DFT results

Formula & Symmetry & System & Method & Remark & Hole mass (harmonic mean over directions) [m_e] \\
\hline
Na2FeO3 & Cmc2_1, orthorhombic & +1% biaxial strain in the (001) plane & PW91 & doubtful: the gap is so narrow that the bands may be inverted & 1.737 \\